Calculated properties

Calculations on Mg4In2Ga3 (C2/m) with DFT (r2SCAN) yield an interband ε2 (0.5 eV) of 160, an interband ε2 (0.75 eV) of 103, an interband ε2 (1 eV) of 64, an interband ε2 (1.25 eV) of 44, an interband ε2 (1.5 eV) of 35 and an interband ε2 (2 eV) of 22. With DFT (r2SCAN), we obtain for BaPd8P2 (C2/m, no. 12) an interband ε2 (0.5 eV) of 58, an interband ε2 (0.75 eV) of 41, an interband ε2 (1 eV) of 33, an interband ε2 (1.25 eV) of 27, an interband ε2 (1.5 eV) of 24 and an interband ε2 (2 eV) of 19. With DFT (r2SCAN), we obtain for Ni5Cu (Cmmm, no. 65) an interband ε2 (0.5 eV) of 95, an interband ε2 (0.75 eV) of 50, an interband ε2 (1 eV) of 39, an interband ε2 (1.25 eV) of 32, an interband ε2 (1.5 eV) of 25 and an interband ε2 (2 eV) of 19. Calculations on Mg3In2Sn (P4/mmm) with DFT (r2SCAN) yield an interband ε2 (3 eV) of 7.8 and an interband ε2 (5 eV) of 1.5. With DFT (r2SCAN), we obtain for ScCuAs2 (I4/mmm, no. 139) an interband ε2 (0.5 eV) of 10, an interband ε2 (0.75 eV) of 20, an interband ε2 (1 eV) of 20, an interband ε2 (1.25 eV) of 22, an interband ε2 (1.5 eV) of 21 and an interband ε2 (2 eV) of 21. With r2SCAN+rVV10, we obtain for ScTeSe (Cmcm) an interband ε2 (3 eV) of 7.5 and an interband ε2 (5 eV) of 7.7. With DFT (r2SCAN), we obtain for YFe3Ga2 (P6/mmm, no. 191) an interband ε2 (3 eV) of 12 and an interband ε2 (5 eV) of 7.7. Calculations on AsIF3 (Pc, no. 7) with r2SCAN+rVV10 yield an interband ε2 (3 eV) of 0.69 and an interband ε2 (5 eV) of 0.15.